{"compound": "Pb1 Se2", "space_group": "I4/mcm", "system": "Mn-for-Pb substitution, 1 out of 8", "method": "GGA-PBEsol", "theoretical gap between filled and empty levels [eV]": 0.100}
{"compound": "ZrPd2O6", "space_group": "P-31m", "system": "Ir substituting for Pd, 1 in 6", "method": "GGA-PBEsol", "theoretical gap between filled and empty levels [eV]": 0.000}
{"compound": "CuSiO3", "space_group": "Pmma", "method": "PBEsol+SOC", "remark": "not the ground state", "theoretical gap between filled and empty levels [eV]": 0.325}
{"compound": "Au1 H1 S1", "space_group": "Aem2", "system": "neutral S antisite on the Au site, calculated in a cell of 48 atoms", "method": "r2SCAN+D4", "theoretical gap between filled and empty levels [eV]": 0.000}
{"compound": "Pb8 Se5 Te3", "space_group": "R-3m", "system": "neutral Te antisite on the Se site (site 3 of 3), calculated in a cell of 48 atoms", "method": "HSEsol+SOC", "theoretical gap between filled and empty levels [eV]": 0.142}
{"compound": "Cd3 S1 Se2", "space_group": "P3m1", "system": "P-for-Se substitution (site 2 of 4), 25% P substitution", "method": "GGA-PBEsol", "theoretical gap between filled and empty levels [eV]": 0.000}
{"compound": "Al1 As6 Ga1 In4", "space_group": "C222", "system": "Pb-for-In substitution (site 1 of 2), 1 out of 8", "method": "r2SCAN+rVV10+SOC", "theoretical gap between filled and empty levels [eV]": 0.000}
{"compound": "In3Al2Sb5", "space_group": "Cm", "system": "neutral Sb vacancy (site 2 of 5), 30-atom cell", "method": "HSE", "theoretical gap between filled and empty levels [eV]": 0.000}